First-principles data

Calculations on the (112̄0) facet of gallium aluminum antimonide (GaAlSb₂) [R3m] (film thickness 6.6 Å) with PBEsol+D3 (remark: doubtful: it includes the strain energy of another functional's geometry) yield a surface energy of 0.78 J/m2.